| Compound | System | Functional | Remark | Intensity-weighted mean harmonic frequency [cm-1] |
|---|---|---|---|---|
| alpha-cristobalite SiO2 (101) surface carrying 4.9 × 10¹⁴ single silanols/cm² | band of the bend of OH bonded to Hf and Si (mixed with the bend of OH bonded to Si; motion of the slab's own bonds; 2 modes per cell) at the reacting site before the step Hf-O-H* + SiH3(NiPr2) → Hf-O-SiH3* + HNiPr2 (earlier: HfCl4 binds at O-H and loses Cl as HCl, then H2O replaces the grafted group's Cl with OH, releasing HCl (three times)), A_cell = 1.6 nm² | PBEsol | such values missed their lab check in r2SCAN+rVV10 | 973 |